First-principles data

r²SCAN run on SrPtAs2 (Cmcm, orthorhombic) (remark: doubtful: it includes the strain energy of another functional's geometry) finished: formation energy = -0.9 eV per atom
r²SCAN run on Ti4AlGaC2 (P-6m2) finished: formation energy = -0.9 eV per atom
rVV10 run on C2Cl4N3Bi (Cmcm, orthorhombic) finished: formation energy = 0.0 eV per atom
TM run on Ag6Bi2SC4O16 (Fd-3) (remark: doubtful: it includes the strain energy of another functional's geometry) finished: formation energy = -0.8 eV per atom
AM05 run on NaMgScI6 (P312) (remark: doubtful: it includes the strain energy of another functional's geometry) finished: formation energy = -1.4 eV per atom
r²SCAN+D3(BJ) run on V3O4Se2 (P3m1, trigonal) (remark: doubtful) finished: formation energy = -1.6 eV per atom
r²SCAN run on Zn3HgS4 (Pmm2) finished: formation energy = -0.8 eV per atom
BLYP run on CaCuBi (P63/mmc) (remark: doubtful: it includes the strain energy of another functional's geometry) finished: formation energy = -0.5 eV per atom
PBEsol run on Ag6Co (R-3, rhombohedral) finished: formation energy = 0.2 eV per atom
MACE-MPA-0 (machine-learned potential) run on LuAu2O4 (I41/a) finished: formation energy = -1.5 eV per atom
r²SCAN+rVV10 run on Pt3NiSe8 (R-3m, rhombohedral) (remark: doubtful: it includes the strain energy of another functional's geometry) finished: formation energy = -0.4 eV per atom
HSE06 run on MgPb2S2Se (I4mm, tetragonal) (remark: doubtful: it includes the strain energy of another functional's geometry) finished: formation energy = -0.8 eV per atom
SCAN run on Mn4NbGa3 (I4/mmm, tetragonal) (remark: doubtful: it includes the strain energy of another functional's geometry) finished: formation energy = -0.2 eV per atom
HSE06 run on KBrCl6 (C2/m) (remark: doubtful: it includes the strain energy of another functional's geometry) finished: formation energy = -0.5 eV per atom
PET-OMat-S (machine-learned potential) run on In2Ga5P6Sb (R3m, rhombohedral) finished: formation energy = -0.3 eV per atom
PET-OMat-S (machine-learned potential) run on CoCu2Ni2 (I4mm, tetragonal) finished: formation energy = 0.0 eV per atom